Calculated properties

LAK on r²SCAN geometries gives an O atom (bonded to 2 Ga and 1 Zn; 2.88 Å from the defect) at an O vacancy holding one H (charge +1; as H on metal; the missing O was bonded to 3 Ga; nearest metals Ga at 1.7 Å, Ga at 2.0 Å, Ga at 2.2 Å, Ga at 3.5 Å and Ga at 3.5 Å) in amorphous multicomponent oxide with In, Ga and Zn cations in a mole ratio of 1:3:2 (remark: such values missed their lab check; a learned potential made the glass) an electric quadrupole coupling constant C_Q of the O-17 nucleus of 4.49 MHz.
HSE06 on r²SCAN geometries predicts that an O atom (bonded to 2 In and 1 Ga; 3.09 Å from the defect) at an O vacancy holding one H (charge -1; as H on metal; the missing O was bonded to 2 In and 1 Zn; nearest metals In at 1.9 Å, In at 2.0 Å, In at 2.6 Å, Ga at 3.2 Å and Ga at 3.3 Å) in InGaZnO4 quenched into the amorphous state at 270 K ps⁻¹ (remark: such values missed their lab check; a learned potential made the glass; metals trap two of the electrons, and in HSE06 such forms are almost never as stable as charge +1; includes a lasting rearrangement of the glass) has an electric quadrupole coupling constant C_Q of the O-17 nucleus of 5.14 MHz.
DFT-r2SCAN gives an O atom (bonded to 2 In and 2 Zn; 3.61 Å from the defect) at interstitial H (charge -1; as H on metal; nearest metals Zn at 1.7 Å, In at 1.9 Å, In at 2.6 Å, Zn at 2.7 Å and In at 3.0 Å) in amorphous multicomponent oxide with In, Ga and Zn cations in a mole ratio of 2:1:1 (remark: such values missed their lab check; a learned potential made the glass; usually not the lowest form at this charge) an electric quadrupole coupling constant C_Q of the O-17 nucleus of 3.18 MHz and an EFG asymmetry parameter η of 0.64.
r²SCAN with semicore states predicts that an O atom (bonded to 3 Ga at 1.83 to 2.04 Å) in amorphous gallium-zinc oxide (2:1 Ga:Zn) (defect-free, melt-quenched sample 1) (remark: such values missed their lab check; a learned potential made the glass) has an electric quadrupole coupling constant C_Q of the O-17 nucleus of 5.59 MHz.
LAK on r²SCAN geometries gives an O atom (bonded to 3 In and 1 Zn; 3.34 Å from the defect) at interstitial H (charge +1; as a hydroxyl; nearest metals Zn at 2.4 Å, In at 2.7 Å, In at 2.7 Å, Zn at 2.8 Å and In at 2.9 Å) in amorphous In-Zn oxide (In:Zn = 2:1) (remark: such values missed their lab check; a learned potential made the glass; includes a lasting rearrangement of the glass) an electric quadrupole coupling constant C_Q of the O-17 nucleus of 3.43 MHz.
LAK on r²SCAN geometries gives an O atom (bonded to 3 In and 1 Zn; 2.83 Å from the defect) at an O vacancy holding one H (charge +1; as H on metal; the missing O was bonded to 3 In; nearest metals In at 2.0 Å, In at 2.3 Å, In at 2.5 Å, Zn at 3.6 Å and In at 3.7 Å) in amorphous In-Ga-Zn oxide (In:Ga:Zn = 3:1:2) (remark: such values missed their lab check; a learned potential made the glass) an electric quadrupole coupling constant C_Q of the O-17 nucleus of -2.36 MHz.
LAK on r²SCAN geometries gives an O atom (bonded to 2 In and 1 Ga; to 3 In and 1 Ga without the defect; 2.74 Å from the defect) at interstitial H (charge -1; as a hydroxyl; nearest metals Ga at 2.4 Å, Ga at 2.5 Å, In at 2.7 Å, Ga at 2.8 Å and In at 3.0 Å) in amorphous In-Ga oxide (In:Ga = 3:1) (remark: such values missed their lab check; a learned potential made the glass; it may ionize in a larger cell; metals trap two of the electrons, and in HSE06 such forms are almost never as stable as charge +1; includes a lasting rearrangement of the glass) an electric quadrupole coupling constant C_Q of the O-17 nucleus of -3.56 MHz.
HSE06 on r²SCAN geometries predicts that an O atom (bonded to 2 Ga and 1 Zn at 1.80 to 1.96 Å) in amorphous multicomponent oxide with In, Ga and Zn cations in a mole ratio of 2:2:1 (defect-free, melt-quenched sample 2) (remark: such values missed their lab check; a learned potential made the glass) has an electric quadrupole coupling constant C_Q of the O-17 nucleus of 5.77 MHz.
DFT-r2SCAN predicts that an O atom (bonded to 1 In and 3 Ga; to 1 In and 2 Ga without the defect; 2.52 Å from the defect) at an O vacancy holding two H (charge 0; as two H on metals; the missing O was bonded to 1 Ga and 3 Zn; nearest metals Zn at 1.7 Å, Zn at 1.9 Å, Zn at 1.9 Å, Ga at 2.4 Å and In at 3.5 Å) in amorphous In-Ga-Zn oxide (In:Ga:Zn = 1:2:1) (remark: such values missed their lab check; a learned potential made the glass; includes a lasting rearrangement of the glass) has an electric quadrupole coupling constant C_Q of the O-17 nucleus of 3.50 MHz and an EFG asymmetry parameter η of 0.61.
HSE06 on r²SCAN geometries predicts that an O atom (bonded to 3 In and 1 Zn at 1.97 to 2.50 Å) in amorphous indium-zinc oxide (1:1 In:Zn) (defect-free, melt-quenched sample 1) (remark: such values missed their lab check; a learned potential made the glass) has an electric quadrupole coupling constant C_Q of the O-17 nucleus of -2.65 MHz.
r²SCAN with semicore states gives an O atom (bonded to 4 In at 2.17 to 2.37 Å) in amorphous indium-zinc oxide (1:2 In:Zn) (defect-free, melt-quenched sample 2) (remark: such values missed their lab check; a learned potential made the glass) an electric quadrupole coupling constant C_Q of the O-17 nucleus of 4.51 MHz.
LAK on r²SCAN geometries gives an O atom (bonded to 2 Ga and 1 Zn at 1.85 to 1.90 Å) in amorphous In-Ga-Zn oxide (In:Ga:Zn = 1:1:2) (defect-free, quenched sample 1) (remark: such values missed their lab check; a learned potential made the glass) an electric quadrupole coupling constant C_Q of the O-17 nucleus of 4.73 MHz.
LAK on r²SCAN geometries predicts that an O atom (bonded to 1 In and 2 Ga; 3.87 Å from the defect) at interstitial H (charge -1; as a hydroxyl; nearest metals In at 2.5 Å, Ga at 2.5 Å, In at 2.6 Å, In at 2.6 Å and In at 2.9 Å) in amorphous indium-gallium oxide (2:1 In:Ga) (remark: such values missed their lab check; a learned potential made the glass; it may ionize in a larger cell; metals trap two of the electrons, and in HSE06 such forms are almost never as stable as charge +1; includes a lasting rearrangement of the glass) has an electric quadrupole coupling constant C_Q of the O-17 nucleus of 3.95 MHz.
HSE06 on r²SCAN geometries predicts that an O atom (bonded to 3 Ga; 2.27 Å from the defect) at an O vacancy (charge +2; the missing O was bonded to 3 Ga; nearest metals Ga at 1.7 Å, Ga at 2.0 Å, Ga at 2.0 Å, Ga at 3.0 Å and Ga at 3.5 Å) in amorphous form of Ga2O3 (remark: such values missed their lab check; a learned potential made the glass; includes a lasting rearrangement of the glass) has an electric quadrupole coupling constant C_Q of the O-17 nucleus of 6.18 MHz.
HSE06 on r²SCAN geometries predicts that an O atom (bonded to 1 In and 2 Ga; 3.01 Å from the defect) at an O vacancy holding one H (charge +1; as H on metal; the missing O was bonded to 1 In and 3 Ga; nearest metals Ga at 2.0 Å, In at 2.3 Å, Ga at 2.4 Å, Ga at 2.9 Å and In at 3.6 Å) in amorphous In-Ga oxide (In:Ga = 1:5) (remark: such values missed their lab check; a learned potential made the glass) has an electric quadrupole coupling constant C_Q of the O-17 nucleus of 5.59 MHz.
r²SCAN with semicore states predicts that an O atom (bonded to 2 In and 1 Ga at 1.84 to 2.14 Å) in amorphous multicomponent oxide with In, Ga and Zn cations in a mole ratio of 3:1:1 (defect-free, melt-quenched sample 1) (remark: such values missed their lab check; a learned potential made the glass) has an electric quadrupole coupling constant C_Q of the O-17 nucleus of 4.82 MHz.
HSE06 on r²SCAN geometries predicts that an O atom (bonded to 3 In and 1 Ga; 2.99 Å from the defect) at an O vacancy (charge +2; the missing O was bonded to 1 In and 2 Ga; nearest metals Ga at 1.8 Å, In at 2.3 Å, Ga at 2.7 Å, Ga at 2.8 Å and In at 3.2 Å) in amorphous indium-gallium oxide (1:1 In:Ga) (remark: such values missed their lab check; a learned potential made the glass; includes a lasting rearrangement of the glass) has an electric quadrupole coupling constant C_Q of the O-17 nucleus of 2.29 MHz.
DFT-r2SCAN predicts that an O atom (bonded to 2 In and 2 Zn; to 2 In, 1 Ga and 1 Zn without the defect; 2.95 Å from the defect) at an O vacancy (charge +2; the missing O was bonded to 3 In and 1 Zn; nearest metals In at 2.4 Å, In at 2.6 Å, Zn at 2.6 Å, In at 2.7 Å and In at 3.3 Å) in amorphous multicomponent oxide with In, Ga and Zn cations in a mole ratio of 4:1:1 (remark: such values missed their lab check; a learned potential made the glass) has an electric quadrupole coupling constant C_Q of the O-17 nucleus of 3.50 MHz and an EFG asymmetry parameter η of 0.50.
LAK on r²SCAN geometries gives an O atom (bonded to 1 Ga and 2 Zn; 3.23 Å from the defect) at an O vacancy (charge 0; the missing O was bonded to 4 Zn; nearest metals Zn at 1.7 Å, Zn at 1.8 Å, Zn at 2.0 Å, Zn at 2.1 Å and Zn at 2.8 Å) in amorphous multicomponent oxide with In, Ga and Zn cations in a mole ratio of 1:1:4 (remark: such values missed their lab check; a learned potential made the glass) an electric quadrupole coupling constant C_Q of the O-17 nucleus of 3.71 MHz.
DFT-r2SCAN predicts that an O atom (bonded to 2 In and 2 Zn; to 3 In and 1 Zn without the defect; 3.31 Å from the defect) at an O vacancy holding one H (charge +1; as H on metal; the missing O was bonded to 4 In and 1 Zn; nearest metals Zn at 1.9 Å, In at 2.4 Å, In at 2.6 Å, In at 2.8 Å and In at 2.8 Å) in amorphous In-Zn oxide (In:Zn = 5:1) (remark: such values missed their lab check; a learned potential made the glass) has an electric quadrupole coupling constant C_Q of the O-17 nucleus of -2.05 MHz and an EFG asymmetry parameter η of 0.68.